Computed values

Formula; Space group; System; Functional; Remark; ⁷⁵As isotropic hyperfine coupling constant a_iso [MHz]; b(⁷⁵As) (anisotropic hf term, A∥ = a + 2b) [MHz]
zincblende gallium arsenide; F-43m; complex of a missing As atom and Ga on the As site, charge +2, spin 1/2, about Cs symmetry, nucleus: As with 4 Ga at 2.43 to 2.46 Å, 4.02 Å from the atom with the most spin, mean of 2 alike; DFT-HSE06; "probably depends on the cell's size; the isotropic part lacks core polarization; in a test radical the isotropic part was over 25% off the all-electron value"; 4.42; 9.35